First-principles data

Within scalar-relativistic r2SCAN, an isolated pair of neutral Y and Ta atoms (lowest electronic state found, the interaction energy over the bare nuclei's repulsion) (remark: not checked against measurements) is found to have a screening function of the repulsive pair potential at 0.8 Å of 0.0114, a screening function of the repulsive pair potential at 0.9 Å of 0.00784 and a screening function of the repulsive pair potential at 1 Å of 0.00539.

Within scalar-relativistic r2SCAN, an isolated pair of neutral H and K atoms (lowest electronic state found, the interaction energy over the bare nuclei's repulsion) (remark: not checked against measurements) is found to have a screening function of the repulsive pair potential at 0.6 Å of 0.0936, a screening function of the repulsive pair potential at 0.7 Å of 0.0679, a screening function of the repulsive pair potential at 0.8 Å of 0.0511, a screening function of the repulsive pair potential at 0.9 Å of 0.0399, a screening function of the repulsive pair potential at 1 Å of 0.0307 and a screening function of the repulsive pair potential at 1.1 Å of 0.0230.

the In–Lu pair (neutral atoms, isolated) (screened-to-unscreened ratio of the internuclear potential, for the lowest state found) was studied in scalar-relativistic r2SCAN (remark: not checked against measurements), where its screening function of the repulsive pair potential at 0.4 Å equals 0.0622, its screening function of the repulsive pair potential at 0.45 Å equals 0.0482, its screening function of the repulsive pair potential at 0.5 Å equals 0.0377, its screening function of the repulsive pair potential at 0.6 Å equals 0.0243, its screening function of the repulsive pair potential at 0.7 Å equals 0.0162 and its screening function of the repulsive pair potential at 0.8 Å equals 0.0108.

the Ni–Hf pair (neutral atoms, isolated) (screened-to-unscreened ratio of the internuclear potential, for the lowest state found) was studied in scalar-relativistic r2SCAN (remark: not checked against measurements), where its screening function of the repulsive pair potential at 0.7 Å equals 0.0168, its screening function of the repulsive pair potential at 0.8 Å equals 0.0106 and its screening function of the repulsive pair potential at 0.9 Å equals 0.00681.

the S–Y pair (neutral atoms, isolated) (screened-to-unscreened ratio of the internuclear potential, for the lowest state found) was studied in scalar-relativistic r2SCAN (remark: not checked against measurements), where its screening function of the repulsive pair potential at 0.5 Å equals 0.0669, its screening function of the repulsive pair potential at 0.6 Å equals 0.0456, its screening function of the repulsive pair potential at 0.7 Å equals 0.0331, its screening function of the repulsive pair potential at 0.8 Å equals 0.0247, its screening function of the repulsive pair potential at 0.9 Å equals 0.0184 and its screening function of the repulsive pair potential at 1 Å equals 0.0133.

the Co–Rb pair (neutral atoms, isolated) (screened-to-unscreened ratio of the internuclear potential, for the lowest state found) was studied in scalar-relativistic r2SCAN (remark: not checked against measurements; r2SCAN's free Co atom has a configuration that isn't the lowest in CCSD(T)), where its screening function of the repulsive pair potential at 0.9 Å equals 0.0109, its screening function of the repulsive pair potential at 1 Å equals 0.00726, its screening function of the repulsive pair potential at 1.1 Å equals 0.00493, its screening function of the repulsive pair potential at 1.2 Å equals 0.00336, its screening function of the repulsive pair potential at 1.3 Å equals 0.00228 and its screening function of the repulsive pair potential at 1.4 Å equals 0.00153.

the B–Zr pair (neutral atoms, isolated) (screened-to-unscreened ratio of the internuclear potential, for the lowest state found) was studied in scalar-relativistic r2SCAN (remark: not checked against measurements; r2SCAN's free Zr atom has a configuration that isn't the lowest in CCSD(T)), where its screening function of the repulsive pair potential at 0.7 Å equals 0.0393, its screening function of the repulsive pair potential at 0.8 Å equals 0.0274, its screening function of the repulsive pair potential at 0.9 Å equals 0.0185, its screening function of the repulsive pair potential at 1 Å equals 0.0123, its screening function of the repulsive pair potential at 1.1 Å equals 0.00803 and its screening function of the repulsive pair potential at 1.2 Å equals 0.00498.

Within scalar-relativistic r2SCAN, the He–Tl pair (neutral atoms, isolated) (screened-to-unscreened ratio of the internuclear potential, for the lowest state found) (remark: not checked against measurements; lacks spin-orbit coupling, which matters here) is found to have a screening function of the repulsive pair potential at 2 Å of 0.000588, a screening function of the repulsive pair potential at 2.2 Å of 0.000315, a screening function of the repulsive pair potential at 2.4 Å of 0.000163, a screening function of the repulsive pair potential at 2.6 Å of 8.05e-05 and a screening function of the repulsive pair potential at 2.8 Å of 3.75e-05.

the H–Cu pair (neutral atoms, isolated) (screened-to-unscreened ratio of the internuclear potential, for the lowest state found) was studied in scalar-relativistic r2SCAN (remark: not checked against measurements), where its screening function of the repulsive pair potential at 0.05 Å equals 0.688, its screening function of the repulsive pair potential at 0.07 Å equals 0.606, its screening function of the repulsive pair potential at 0.1 Å equals 0.510, its screening function of the repulsive pair potential at 0.125 Å equals 0.448, its screening function of the repulsive pair potential at 0.15 Å equals 0.396 and its screening function of the repulsive pair potential at 0.2 Å equals 0.309.

the As–Xe pair (neutral atoms, isolated) (screened-to-unscreened ratio of the internuclear potential, for the lowest state found) was studied in scalar-relativistic r2SCAN (remark: not checked against measurements), where its screening function of the repulsive pair potential at 0.3 Å equals 0.122, its screening function of the repulsive pair potential at 0.35 Å equals 0.0971, its screening function of the repulsive pair potential at 0.4 Å equals 0.0775, its screening function of the repulsive pair potential at 0.45 Å equals 0.0614, its screening function of the repulsive pair potential at 0.5 Å equals 0.0496 and its screening function of the repulsive pair potential at 0.6 Å equals 0.0339.

an isolated pair of neutral Lu and Au atoms (lowest electronic state found, the interaction energy over the bare nuclei's repulsion) was studied in scalar-relativistic r2SCAN (remark: not checked against measurements), where its screening function of the repulsive pair potential at 1.6 Å equals 0.000331, its screening function of the repulsive pair potential at 1.8 Å equals 0.000105, its screening function of the repulsive pair potential at 2 Å equals -1.28e-05 and its screening function of the repulsive pair potential at 2.2 Å equals -7.46e-05.

the Na–I pair (neutral atoms, isolated) (screened-to-unscreened ratio of the internuclear potential, for the lowest state found) was studied in scalar-relativistic r2SCAN (remark: not checked against measurements), where its screening function of the repulsive pair potential at 1.8 Å equals 0.000689, its screening function of the repulsive pair potential at 2 Å equals -6.88e-05 and its screening function of the repulsive pair potential at 2.2 Å equals -0.000556.